{"compound": "Rb3CsGe2Cl6Br2", "space_group": "#38", "method": "PET-OMAD-S (machine-learned potential)", "formation energy [eV/atom]": -1.51}
{"compound": "CrMoWC3", "space_group": "#156", "system": "(11-20) surface plane, 4.3 Å film", "method": "r²SCAN", "work function [eV]": 4.39}
{"compound": "SnCu2MgSe4", "space_group": "#111", "method": "HSE06", "remark": "doubtful: the average over energy may be far from the value at the Fermi level itself, and can even change the other way", "density of states within about 0.4 eV of the Fermi level [states/eV per atom]": 0.035}
{"compound": "InCuAg2S4", "space_group": "#82", "method": "PET-OMAD-S (machine-learned potential)", "lowest optical phonon at the zone centre (negative if imaginary) [cm⁻¹]": 52.82}
{"compound": "ordered Ga0.4Al0.6N", "space_group": "#160", "system": "neutral missing Ga atom (site 1 of 2), 40-atom cell", "method": "PBEsol", "net spin moment of the cell [μB]": 2.958, "largest spin moment on one atom [μB]": 0.536}
{"compound": "MnY2AsO8", "space_group": "#119", "system": "(1 0 0) surface plane, 10.6 Å film", "method": "PBEsol", "largest spin moment on one atom [μB]": 1.430}
{"compound": "ordered PtS0.5Se1.5", "system": "neutral missing Se atom (site 1 of 6) in a sheet, 36-atom cell", "method": "HSE06", "height between the outermost atoms [Å]": 2.810, "mean outward shift of the defect site's first shell of neighbours [Å]": -0.031, "largest shift of a host atom [Å]": 0.108}
{"compound": "Bi4In8SeS3", "space_group": "#21", "method": "r²SCAN", "density [g/cm³]": 7.427, "mean distance to the nearest neighbour [Å]": 2.815, "lattice constant a [Å]": 8.530, "lattice constant b [Å]": 11.82, "lattice constant c [Å]": 8.557, "mean distance from Se to its 6 nearest neighbours [Å]": 2.977}